Simulation summary

According to r2SCAN, CoRuO<sub>4</sub> [Cmmm] has a theoretical density of 6.55 g/cm^3, a signed distance to the hull of all other phases (positive above) of -13 meV/atom, a cohesive energy per atom of 4.92 eV/atom and a DOS at the Fermi level of 0.17 per eV per atom.
At the r²SCAN+D3 level, niobium oxynitride [Pmmn] shows a theoretical density of 5.73 g/cm^3 and a signed distance to the hull of all other phases (positive above) of 159 meV/atom.
At the r2SCAN level, ScTaReIr [F-43m] shows a theoretical density of 15.43 g/cm^3, a signed distance to the hull of all other phases (positive above) of 166 meV/atom, a cohesive energy per atom of 7.31 eV/atom and a DOS at the Fermi level of 0.10 per eV per atom.
According to r2SCAN, HfCo<sub>3</sub>Be<sub>2</sub> [P6/mmm] has a theoretical density of 9.19 g/cm^3, a signed distance to the hull of all other phases (positive above) of 51 meV/atom, a cohesive energy per atom of 4.93 eV/atom and a DOS at the Fermi level of 0.91 per eV per atom.
According to r²SCAN+U, Fe<sub>9</sub>Ge<sub>3</sub>O<sub>16</sub> [Pm] has a theoretical density of 5.40 g/cm^3.
According to r2SCAN, Y<sub>3</sub>Mg [Pm-3m] has a theoretical density of 3.90 g/cm^3, a cohesive energy per atom of 3.48 eV/atom and a DOS at the Fermi level of 1.32 per eV per atom.
According to r²SCAN+U+rVV10, Rb2LiMoCl6 [P-3m1] has a theoretical density of 3.17 g/cm^3 and a signed distance to the hull of all other phases (positive above) of -23 meV/atom.
According to r2SCAN, Ca<sub>3</sub>GeO<sub>5</sub> [P6<sub>3</sub>mc] has a theoretical density of 3.52 g/cm^3, a signed distance to the hull of all other phases (positive above) of 30 meV/atom and a cohesive energy per atom of 5.57 eV/atom. When Ca3GeO5 (triclinic, P-1) is measured, the density is 3.55 g/cm³.
At the PBE level, NiAs-type zirconium monotelluride shows a theoretical density of 7.54 g/cm^3, a signed distance to the hull of all other phases (positive above) of 56 meV/atom, a cohesive energy per atom of 5.16 eV/atom and a DOS at the Fermi level of 0.37 per eV per atom.
At the r²SCAN+rVV10 level, Dy3Si2O6Cl5 [C2/m] shows a theoretical density of 4.46 g/cm^3 and a signed distance to the hull of all other phases (positive above) of 11 meV/atom.
At the r²SCAN+rVV10 level, Cu<sub>3</sub>PtTe<sub>2</sub>I<sub>3</sub> [P-3m1] shows a theoretical density of 6.99 g/cm^3, a signed distance to the hull of all other phases (positive above) of 13 meV/atom and a cohesive energy per atom of 3.36 eV/atom.
According to r²SCAN+rVV10, AuMo<sub>2</sub>S<sub>4</sub>Br [Pmc2<sub>1</sub>] has a theoretical density of 5.85 g/cm^3, a signed distance to the hull of all other phases (positive above) of 31 meV/atom and a cohesive energy per atom of 4.44 eV/atom.
According to r²SCAN+U+rVV10, Rb<sub>2</sub>CoPdCl<sub>6</sub> [Fm-3m] has a theoretical density of 3.81 g/cm^3 and a signed distance to the hull of all other phases (positive above) of 34 meV/atom.
According to r2SCAN, MgMnNi4 [F-43m] has a theoretical density of 7.01 g/cm^3, a cohesive energy per atom of 4.09 eV/atom and a DOS at the Fermi level of 0.737 per eV per atom.
At the r2SCAN level, LaTaRu4Ge3 [I4mm] shows a theoretical density of 10.29 g/cm^3, a cohesive energy per atom of 6.02 eV/atom and a DOS at the Fermi level of 0.47 per eV per atom.
According to r2SCAN, CoPt<sub>2</sub>Zn [I4/mmm] has a theoretical density of 15.42 g/cm^3, a signed distance to the hull of all other phases (positive above) of 28 meV/atom, a cohesive energy per atom of 4.75 eV/atom and a DOS at the Fermi level of 0.39 per eV per atom.
At the PBE level, Re<sub>3</sub>S<sub>2</sub>Cl<sub>5</sub> [I-4] shows a theoretical density of 3.77 g/cm^3, a signed distance to the hull of all other phases (positive above) of 29 meV/atom and a cohesive energy per atom of 4.35 eV/atom.
At the r2SCAN level, Na<sub>2</sub>Mo<sub>5</sub>O<sub>14</sub> [Immm] (no spin) shows a theoretical density of 4.89 g/cm^3, a cohesive energy per atom of 5.44 eV/atom and a DOS at the Fermi level of 0.265 per eV per atom.
At the r²SCAN+rVV10 level, CaCdSn [Pnma] shows a theoretical density of 5.73 g/cm^3, a signed distance to the hull of all other phases (positive above) of 27 meV/atom, a cohesive energy per atom of 2.92 eV/atom and a DOS at the Fermi level of 0.17 per eV per atom.
At the r2SCAN level, Ca<sub>4</sub>La<sub>2</sub>Ru [C2/m] shows a theoretical density of 3.40 g/cm^3 and a cohesive energy per atom of 3.27 eV/atom.
At the r2SCAN level, CaCuSb [P6<sub>3</sub>/mmc] shows a theoretical density of 5.34 g/cm^3, a signed distance to the hull of all other phases (positive above) of -59 meV/atom, a cohesive energy per atom of 3.63 eV/atom and a DOS at the Fermi level of 0.02 per eV per atom.
According to PBE, LiFeAs [P4/nmm] has a theoretical density of 5.17 g/cm^3, a signed distance to the hull of all other phases (positive above) of -47 meV/atom, a cohesive energy per atom of 3.63 eV/atom and a DOS at the Fermi level of 0.25 per eV per atom.
At the PBEsol level, NaNbO<sub>2</sub> [P6<sub>3</sub>/mmc] shows a theoretical density of 5.62 g/cm^3.
At the r²SCAN+rVV10 level, Cs<sub>3</sub>Sc<sub>2</sub>Br<sub>9</sub> [P-3m1] shows a theoretical density of 4.28 g/cm^3 and a cohesive energy per atom of 3.78 eV/atom.